Sr3Rh8B6 (Fmmm), Ga substituting for B (5-fold site), 1 in 12 / r²SCAN+SOC / density of states within about 0.4 eV of the Fermi energy 0.270 states/eV per atom
Li1 Mn2 Se6 Zr1 (#164), neutral Zr on the Se site (next to 3 Li and 3 Mn), 30-atom cell / hybrid DFT (HSE06) / density of states within about 0.4 eV of the Fermi energy 0.216 states/eV per atom / spin polarisation of the electronic states near the Fermi level 71.26 % / net spin magnetisation per cell 23 μ_B / maximum local spin moment 4.097 μ_B